revTPSS gives TaNi₇ [Fm3̄m] a density of states within about 0.2 eV of the Fermi level of 1.093 states/eV per atom, a spin polarisation near the Fermi level of -52.35 % and a largest spin moment on one atom of 0.828 μB.
PBEsol predicts that Mn₂IrRh₂PtAl₂ [P4̄m2] has a density of states within about 0.2 eV of the Fermi level of 0.309 states/eV per atom, a spin polarisation near the Fermi level of 47.27 %, a shear modulus (Hill average) of 97.28 GPa, a Young's modulus (Hill average) of 254.1 GPa, an elastic constant C11 of 370.8 GPa and an elastic constant C12 of 107.7 GPa.
HSE06 predicts that FeCo₂Rh [I4̄m2] has a density of states within about 0.2 eV of the Fermi level of 0.341 states/eV per atom, a spin polarisation near the Fermi level of -36.10 % and a largest spin moment on one atom of 3.343 μB.
r²SCAN+rVV10 gives NbRu₂RhAl₂ [P4mm] a density of states within about 0.2 eV of the Fermi level of 0.450 states/eV per atom.
WC predicts that YScZn₆ [P4/mmm] has a density of states within about 0.2 eV of the Fermi level of 0.746 states/eV per atom.
PBEsol predicts that ZrCrPt₆ [P4/mmm] has a density of states within about 0.2 eV of the Fermi level of 0.990 states/eV per atom, a spin polarisation near the Fermi level of 55.59 %, a largest spin moment on one atom of 2.914 μB, a magnetocrystalline anisotropy per volume (positive for an easy axis) of 0.289 MJ/m³ and an orbital moment of the most magnetic element of 0.130 μB.
r²SCAN+D3(BJ) predicts that Mg₃LiAg₂ [P4/mmm] has a density of states within about 0.2 eV of the Fermi level of 0.301 states/eV per atom.
r²SCAN+rVV10 predicts that Zr₄N₃ [Cmmm] has a density of states within about 0.2 eV of the Fermi level of 0.388 states/eV per atom.
r²SCAN predicts that copper(II) sulfide [F4̄3m] has a density of states within about 0.2 eV of the Fermi level of 0.806 states/eV per atom, a mean Fermi velocity of 5.022 10⁵ m/s and an energy relative to the C2/m structure of -78.47 meV/atom.
r²SCAN predicts that Ca₃Cd₄In₂ [C2/m] has a density of states within about 0.2 eV of the Fermi level of 0.384 states/eV per atom.
PBEsol gives Ca₅Pb₄Al [P4/mmm] a density of states within about 0.2 eV of the Fermi level of 0.395 states/eV per atom.
r²SCAN gives KSmSe₂ [R3̄m] (+1% uniaxial strain along [11-20]) a density of states within about 0.2 eV of the Fermi level of 0.664 states/eV per atom, a mean Fermi velocity of 0.916 10⁵ m/s, a spin polarisation near the Fermi level of 99.97 % and a largest spin moment on one atom of 5.020 μB.
HSE06 gives Ir7Co [Fm-3m] a density of states within about 0.2 eV of the Fermi level of 0.561 states/eV per atom, a spin polarisation near the Fermi level of -7.51 %, a shear modulus (Hill average) of 222.5 GPa, a Young's modulus (Hill average) of 551.0 GPa, an elastic constant C11 of 575.9 GPa and an elastic constant C12 of 238.4 GPa.
SCAN predicts that HfTaSnS₆ [P3m1] has a density of states within about 0.2 eV of the Fermi level of 0.254 states/eV per atom.
HSE06 predicts that NiAgCu₅ [R3m] has a density of states within about 0.2 eV of the Fermi level of 0.321 states/eV per atom.
r²SCAN+SOC predicts that perovskite LaNiO₃ [R3̄c] (+2.4% uniaxial strain along [1-100]) (remark: doubtful: the differences between the cells may be largely numerical noise or rounding) has a density of states within about 0.2 eV of the Fermi level of 0.294 states/eV per atom.
r²SCAN predicts that Ni₃AlZn₂Ga [C2/m] has a density of states within about 0.2 eV of the Fermi level of 0.494 states/eV per atom.
LDA predicts that AuSi₄Sb₂ [C2/m] (-2% biaxial strain in the (001) plane) has a density of states within about 0.2 eV of the Fermi level of 0.298 states/eV per atom, an energy relative to the unstrained cell of 9.356 meV/atom and a mean in-plane stress, positive in tension of -3.739 GPa.
PBEsol predicts that epsilon-dititanium nitride [P4₂/mnm] (-2.4% biaxial strain in the (100) plane) (remark: doubtful: the average over energy may be far from the value at the Fermi level itself, and can even change the other way) has a density of states within about 0.2 eV of the Fermi level of 0.476 states/eV per atom.
SOGGA predicts that CrIrCoSn [F-43m] has a density of states within about 0.2 eV of the Fermi level of 0.717 states/eV per atom, a mean Fermi velocity of 1.885 10⁵ m/s, a spin polarisation near the Fermi level of 96.28 % and a largest spin moment on one atom of 2.552 μB.
HSE06 predicts that In2Sn7 [P-31m] (remark: doubtful: the k-mesh, or the interpolation on it, may be too coarse) has a density of states within about 0.2 eV of the Fermi level of 0.446 states/eV per atom.
r²SCAN+rVV10 gives CaMgAuSi₂ [I4̄m2] a density of states within about 0.2 eV of the Fermi level of 0.196 states/eV per atom.
PBEsol predicts that YCr₂Ge₂ [I4/mmm] (on the lattice of YCr2Si2) has a density of states within about 0.2 eV of the Fermi level of 0.474 states/eV per atom and a largest spin moment on one atom of 1.836 μB.
r²SCAN+SOC gives LaPdCuLi [R3m] (+1.2% shear strain between [11-20] and [1-100]) a density of states within about 0.2 eV of the Fermi level of 0.455 states/eV per atom and a mean Fermi velocity of 4.624 10⁵ m/s.